First-principles data

PBEsol, with HSE06's band energies run on cubic perovskite MgKH3 finished: momentum scattering time of holes = 78 fs, full-matrix-element hole mobility along the axis where it is largest = 200 cm²/(V s), hole density-of-states effective mass (HSE06 bands) = 1.64 mₑ, μ(m*_DOS/m0)^(3/2) for holes = 410 cm²/(V s), acoustic-phonon share of the hole resistivity (ρac/ρ) = 20 %